Computed values

## monoclinic ordered ZnS0.25Se0.375Te0.375 (Pm), (001) biaxial strain, ε = -3%
CHGNet 0.3.0+D3(BJ) (machine-learned potential) results
cell volume per atom: 23.0 A^3/atom

## hexagonal indium vanadium nitride (In3V3N8) (P-6)
PET-OMat-S+D3(BJ) (machine-learned potential) results
cell volume per atom: 14.8 A^3/atom

## FeSi-type RuSi (P213)
PBE results
cell volume per atom: 13.4 A^3/atom

## K5LiF6 (P-3m1)
PW91 results
cell volume per atom: 17.8 A^3/atom